formula	symmetry	system	experiment	functional	remark	result
Nb5Mo3	P4/mmm	V_Mo^{0} (site 2 of 2), simulation box of 32 atoms	-	r²SCAN	-	mean outward NN displacement Δr around the defect -0.019 angstrom; displacement d_max of the most displaced host atom 0.032 angstrom
MgCdZn4O6	P3	Cd_i^{0}, simulation box of 36 atoms	-	DD-PBE0	-	calculated largest energy gap near the Fermi level 1.763 eV; calculated occupied-unoccupied gap 0.000 eV
quadruple perovskite SrFe4Cu3O12	Im-3	-	-	r2SCAN+rVV10	doubtful	D(E) averaged from about 0.4 eV below to about 0.4 eV above EF 0.239 states/eV per atom; spin polarisation of the electronic states near the Fermi level 13.43 %; maximum spin magnetic moment on a single atom 3.270 Bohr magnetons
IrIn3	P4_2/mnm	Hg_In (2-fold site), on 1 of 24 sublattice sites	-	r2SCAN+SOC	-	D(E) averaged from about 0.4 eV below to about 0.4 eV above EF 0.315 states/eV per atom
HgSbTeI	Cm	-	-	r²SCAN	-	formation energy per atom -0.29 eV atom⁻¹
Hf2TaRu	P4/mmm	-	-	r²SCAN	-	mean atomic volume 18.4 Å³ per atom
Ti5TaC5	P-1	V_C^{0} (site 2 of 3), simulation box of 33 atoms	-	HSE06	doubtful: the average over energy may be far from the value at the Fermi level itself, and can even change the other way	D(E) averaged from about 0.4 eV below to about 0.4 eV above EF 0.292 states/eV per atom
BiTaO4	Cm	(010) slab, 7.9 Å thick	-	SCAN	doubtful: it includes the strain energy of another functional's geometry	surface energy σ 0.57 J m⁻²
La2HfRh4Ge3	P-4m2	Hf_Rh^{0} (site 2 of 3), simulation box of 30 atoms	-	HSEsol	-	D(E) averaged from about 0.4 eV below to about 0.4 eV above EF 0.479 states/eV per atom
TaIrCo	P6_3/mmc	-	-	WC	-	D(E) averaged from about 0.4 eV below to about 0.4 eV above EF 0.671 states/eV per atom
CaPdRhGeP	C2	-	-	r²SCAN	-	mean atomic volume 17.2 Å³ per atom
InGaPSb	Cm	(010) surface, 4.2 Å film	-	GGA-PBEsol	-	surface energy σ 0.44 J m⁻²
Ge5Te6	C2/m	(110) slab, 5.8 Å thick	-	LDA	doubtful: it includes the strain energy of another functional's geometry	surface energy σ 0.40 J m⁻²
Pt	I4/mmm	(110) slab, 7.1 Å thick	Pt (Fm-3m): mean surface energy 2.28 J/m² (polycrystal)	r²SCAN	-	surface energy σ 1.64 J m⁻²
MgInSnBi	-	(110) film, about 7 Å thick (on the ordered crystal's own axes), with Cd for the outermost In	-	GGA-PBEsol	-	avg. NN distance rNN 3.152 angstrom; thickness t measured between outermost atomic centres 4.769 angstrom; minimum distance d_min from a substitution site to any atom in the rest of the slab 3.193 angstrom
Ni5Cu2	C2/m	-	-	PET-OMat-S (machine-learned potential)	-	formation energy per atom 0.02 eV atom⁻¹
Sn3Si4C3	P1	V_C^{0} (site 3 of 3), simulation box of 30 atoms	-	r²SCAN	-	D(E) averaged from about 0.4 eV below to about 0.4 eV above EF 0.241 states/eV per atom
ilmenite-type ZnTiO3	-	(10-11) slab, 12.5 Å thick	-	GGA-PBEsol	-	surface energy σ 1.15 J m⁻²
WMoAl2	P4mm	(110) slab, 6.8 Å thick	-	LDA	doubtful: it includes the strain energy of another functional's geometry	surface energy σ 2.17 J m⁻²
CsAuF6	R-3	(11-20) slab, 4.0 Å thick	-	r2SCAN+SOC	doubtful: it includes the strain energy of another functional's geometry	surface energy σ 0.11 J m⁻²
Ta2Nb2CrN5	I4mm	(110) slab, 6.5 Å thick	-	HSE06	not the ground state	calculated band-gap energy 0.00 eV
Ca2Rh2Sb	C2/c	-	-	r²SCAN	-	D(E) averaged from about 0.2 eV below to about 0.2 eV above EF 0.292 states/eV per atom
W3Mo2S10	Cm	2D sheet, 1-layer-thick film	-	HSE06+D3(BJ)	-	ionization potential (IP) 6.22 eV
Cd3ZnSSe3	P3m1	-	-	r2SCAN+D3(BJ)	-	calculated largest energy gap near the Fermi level 1.100 eV; calculated occupied-unoccupied gap 1.100 eV
PbO	Pnma	2D sheet, 1-layer-thick film	-	rev-vdW-DF2	doubtful	mh* (harmonic average over directions) 0.536 m₀
FrBe2BO3F2	R32	V_O^{0}, simulation box of 36 atoms	-	r2SCANh	-	calculated largest energy gap near the Fermi level 4.683 eV; calculated occupied-unoccupied gap 4.683 eV
Pd2Se3	Cmcm	sheet, 3 layers	-	HSE06+D3	-	avg. NN distance rNN 2.412 angstrom; thickness t measured between outermost atomic centres 16.58 angstrom; average interlayer spacing 6.388 angstrom
MgMo4Ir5	P4/mmm	-	-	GGA-PBEsol	without LO-TO splitting	highest-frequency Γ mode without LO–TO splitting 307 1/cm
FrRbMnF6	F-43m	(110) slab, 6.3 Å thick	-	r2SCAN+rVV10	doubtful: it includes the strain energy of another functional's geometry	surface energy σ 0.19 J m⁻²
ZnGa4As4S	R3m	(11-20) slab, 7.9 Å thick	-	mBEEF	doubtful: it includes the strain energy of another functional's geometry	surface energy σ 0.61 J m⁻²
TaWMo2C4	P3m1	(11-20) surface, 5.8 Å film	-	GGA-PBEsol	-	electron work function 4.30 eV
La5YSb6	C2/m	(010) slab, 13.6 Å thick	-	r²SCAN	-	surface energy σ 1.00 J m⁻²